Compound; Space group; Theory; Remark; Result
L12 Pd3Ti; Pm-3m; DFT-PBEsol; doubtful: the average over energy may be far from the value at the Fermi level itself, and can even change the other way; density of states within about 0.2 eV of the Fermi energy 0.557 states/eV per atom
tetragonal Ga2SiS; I-42d; r2SCAN+D4; doubtful; conduction-band effective mass 0.45 m0
tetragonal TaTiGe2As2; P4mm; TM; -; volume 16.4 Å3/atom
tetragonal CuAu3Sc2; P4mm; DFT-r2SCAN; -; volume 17.5 Å3/atom